Computed values

DFT-PBEsol predicts that the Fe₄MoTa(10-10) surface (P-3m1) (8.1 Å thin film) has an average nearest-neighbor distance ⟨d_NN⟩ of 2.403 Å, a slab thickness between the outermost nuclei of 6.874 Å and a shortest nearest-neighbor distance of 2.216 Å. vdW-DF3-opt2 gives a (010)-oriented slab of CrRh₂ (~14 Å thick ({10-10} of the parent hexagonal lattice), outermost Rh replaced by Ir) a WF of 5.71 eV. DFT-r2SCAN predicts that substitutional Ge on the Cu site in tetragonal CuO₂Sr (1/8 substitution) has a density of states N(E) averaged over approximately E_F ± 0.4 eV of 0.138 states/eV per atom. DFT-HSE06 predicts that Na4Al2Sc2Te5Se3 (Cm) has a calculated band gap of 0.76 eV. DFT-r2SCAN predicts that the AuNbPt(0 0 1) surface (Cmcm) (9.2 Å thin film) has a surface energy γ of 1.94 J m⁻². DFT-HSE06 gives substitutional P on the Se site (site 1 of 2) in a sheet of I₂Se₂Zr (1/12 substitution) an E_vac − E_VBM of 5.89 eV. MS-B86bl predicts that CeFTe (P4/nmm) has a total magnetic moment per atom of 0.33 μB per atom. AM05 predicts that substitutional Zn on the Mo site in Al₅Mo (R-3c) (1/8 substitution) (remark: doubtful: it includes the strain energy of another functional's geometry) has a substitution energy of 2.71 eV. SCAN+rVV10 gives GeHf₂SiTi (Pmc2₁) a mean atomic volume of 17.1 Å³ per atom. GW (G0W0@r2SCAN) gives Ga₄In₄SSe₇ (P1) a calculated largest energy gap near the Fermi level of 1.641 eV and a calculated E_gap (HOMO-LUMO) of 1.641 eV. MACE-MPA-0 (machine-learned potential) predicts that substitutional Sb on the Ti site in AgTi₂ (I4/mmm) (1/18 substitution) has a substitution energy of -0.25 eV. EAM (force field) gives the (11-20) surface of PtCu2 (P-3m1) (8.0 Å film) a surface energy γ of 2.30 J m⁻².